r²SCAN gives Re2GaC (No. 160) a ΔEf of 0.32 eV/atom.
OFR2 gives ordered In0.25Ga0.75As0.25Sb0.75 (No. 8) a ΔEf of 0.02 eV/atom.
LDA predicts that zinc metasilicate (ZnSiO3) (No. 221) has a ΔEf of -2.12 eV/atom. Experimentally, ZnSiO3 (phase not stated) has a formation enthalpy of -1260 kJ/mol (298 K).
PBEsol gives ordered Sn0.5Ge3.5C (No. 119) a ΔEf of 0.53 eV/atom.
r²SCAN+rVV10 predicts that Ta2MoNi (No. 123) has a ΔEf of -0.15 eV/atom.
MACE-MPA-0+D3(BJ) (machine-learned potential) gives AgIrS2 (No. 166) a ΔEf of -0.22 eV/atom.
r²SCAN+SOC gives SrPt2Ag3 (P6/mmm) a ΔEf of -0.29 eV/atom.
SevenNet-l3i5 (machine-learned potential) predicts that CsMgAuSe2 (No. 13) has a ΔEf of -0.99 eV/atom.